Within transition-state theory on RPBE//r2SCAN+rVV10, the etch step (*Ge)2(*GeH)Ge(SH) + H2O(g) → (*Ge)(*GeH)Ge(OH)(SH) + *GeH (H2O breaking the Ge-Ge back bond) on Ge(100)-(2×1) slab, one SH plus one H per dimer, every SH on the same row side (Ge site with initial Ge–S 2.26 Å and Ge–Ge 2.45/2.46/2.50 Å, 1.28 nm² cell) (remark: r2SCAN+rVV10 missed its lab check on barriers) is found to have a log10 of the rate of crossing the barrier in s⁻¹ (from the gas at 1 Torr, per free site, 25 °C) of -26.9, a log10 of the rate of crossing the barrier in s⁻¹ (from the gas at 1 Torr, per free site, 250 °C) of -14.6 and a log10 of the rate of crossing the barrier in s⁻¹ (from the gas at 1 Torr, per free site, 600 °C) of -7.9. Within transition-state theory on HSE06-D3(BJ)//r2SCAN+rVV10 with a CCSD(T) cluster correction, the etch step (*O)3SiF + Cl(g) → (*O)2SiClF + *O• (Cl• breaking the Si-O back bond, from the Si side) on a-SiO$_{2}$ with 4.1 F/nm² (1.45 nm² cell, Si site starting with one 1.56 Å bond to F and 1.61, 1.62 and 1.63 Å bonds to O) (remark: this method missed its lab check on barriers; one patch of a glass that a learned potential made; one site of one small amorphous model; semilocal DFT tends to lower or remove radicals' barriers; the surface is metastable, as it has a lower form; without the halogen atom's spin-orbit coupling) is found to have a log10 of the rate of crossing the barrier in s⁻¹ (from the gas at 1 Torr, per free site, 25 °C) of -19.8, a log10 of the rate of crossing the barrier in s⁻¹ (from the gas at 1 Torr, per free site, 250 °C) of -9.7 and a log10 of the rate of crossing the barrier in s⁻¹ (from the gas at 1 Torr, per free site, 600 °C) of -4.2. The etch step Cl2(g) → Cl (held as an anion, near the surface but with no covalent bond to it) + Cl (on the site's own Si and its neighbour Ge), with the surface's Si-Ge parted (the first reaction of Cl2 near the Si-Ge back bond of (*Ge)2(*GeCl)SiCl; Ge in place of three of the site's Si neighbours) on (2×1) Si(100) with one chlorine atom chemisorbed on each atom of the surface dimers (simulation cell of 1.18 nm²) was studied in transition-state theory on HSE06-D3(BJ)//r2SCAN+rVV10 with a ωB97M-V cluster correction (remark: r2SCAN+rVV10 missed its lab check on barriers; another bond may react more easily), where its log10 of the rate of crossing the barrier in s⁻¹ (from the gas at 1 Torr, per free site, 25 °C) equals -12.0, its log10 of the rate of crossing the barrier in s⁻¹ (from the gas at 1 Torr, per free site, 250 °C) equals -5.8, its log10 of the rate of crossing the barrier in s⁻¹ (from the gas at 1 Torr, per free site, 600 °C) equals -2.4, its log10 of the rate constant of crossing the barrier in s⁻¹ (from the adsorbed state, 25 °C) equals -4.7 and its log10 of the rate constant of crossing the barrier in s⁻¹ (from the adsorbed state, 250 °C) equals 2.3.